Simulation summary

r2SCAN meta-GGA predicts that the boron interstitial (B_i) in zinc-blende AlP (in the q = +1 charge state) has a d(B–P) to the closest P atom of 1.73 Å, a B–P stretching force constant for the nearest P atom of 29.5 eV/Å², a d(B–Al) to the closest Al atom of 2.03 Å, a B–Al stretching force constant for the nearest Al atom of 13.7 eV/Å², a B–Al distance (2nd to 4th nearest Al atoms) of 2.98 Å and a radial force constant kr between B and each of the 2nd to 4th closest neighbouring Al atoms of 0.6 eV/Å².